Crystal & Symmetry & Case & Functional & Remark & Result \\
\hline
PbSi$_{3}$C$_{3}$Sn & - & P$_{\mathrm{C}}$ (site 1 of 3) in a sheet, x_P = 8.33% & DFT (PBE) & - & average DOS within approximately ±0.4 eV of the Fermi level 0.157 states/eV per atom \\
MnTe & P6$_{3}$/mmc & I$_{\mathrm{Te}}$, 1-in-16 replacement & DFT (PBEsol) & - & average DOS within approximately ±0.4 eV of the Fermi level 1.116 states/eV per atom; near-E$_{F}$ spin polarization -36.59 %; net spin magnetization integrated over the cell 41.2 μ_B; largest atomic spin magnetic moment 3.087 μ_B \\
PdCo$_{3}$Si$_{8}$ & Cmmm & - & r2SCAN+rVV10 & - & average DOS within approximately ±0.4 eV of the Fermi level 0.238 states/eV per atom \\
NbMoSSe$_{3}$ & P3m1 & As$_{\mathrm{S}}$, 1-in-4 replacement & PBE+D3(BJ) & - & average DOS within approximately ±0.4 eV of the Fermi level 0.429 states/eV per atom \\
PtHg$_{4}$ & Im$\bar{3}$m & - & DFT (r2SCAN) & - & average DOS within approximately ±0.4 eV of the Fermi level 0.180 states/eV per atom \\
TaMoS$_{2}$Se$_{2}$ & P$\bar{6}$m2 & - & DFT (r2SCAN) & - & average DOS within approximately ±0.4 eV of the Fermi level 0.407 states/eV per atom \\
Ti7CN6 & R-3m & - & DFT (PBEsol) & - & average DOS within approximately ±0.4 eV of the Fermi level 0.376 states/eV per atom \\
NbSiC$_{2}$ & R3m & - & revPBE & - & average DOS within approximately ±0.4 eV of the Fermi level 0.404 states/eV per atom \\
Si$_{4}$Ge$_{3}$C & P$\bar{4}$3m & neutral O$_{\mathrm{i}}$, 32 atoms/cell & GFN1-xTB (tight binding) & doubtful & average DOS within approximately ±0.4 eV of the Fermi level 0.127 states/eV per atom \\
Ag3Zn3Ga2 & Amm2 & Al substituting for Zn (site 1 of 2), 1 in 12 & RPBE & - & average DOS within approximately ±0.4 eV of the Fermi level 0.253 states/eV per atom \\
WTi$_{3}$C$_{4}$ & R$\bar{3}$m & Ta$_{\mathrm{Ti}}$ (site 2 of 2), 1-in-12 replacement & DFT (r2SCAN) & - & average DOS within approximately ±0.4 eV of the Fermi level 0.280 states/eV per atom \\
TiVMo2S8 & P-1 & - & rVV10 & - & average DOS within approximately ±0.4 eV of the Fermi level 0.597 states/eV per atom; near-E$_{F}$ spin polarization 4.41 %; largest atomic spin magnetic moment 0.609 μ_B \\
WRuN & P4/nmm & - & revTPSS & - & average DOS within approximately ±0.4 eV of the Fermi level 0.656 states/eV per atom \\
Zr2WMoS8 & P3m1 & neutral S vacancy (site 6 of 8), 36-atom cell & DFT-LDA & - & average DOS within approximately ±0.4 eV of the Fermi level 0.273 states/eV per atom \\
Ge & Ia-3 & neutral C interstitial, 32-atom cell & DFT (PBE) & - & average DOS within approximately ±0.4 eV of the Fermi level 0.209 states/eV per atom \\
Ta3Te2S4 & - & sheet & DFT (PBE) & - & average DOS within approximately ±0.4 eV of the Fermi level 0.463 states/eV per atom \\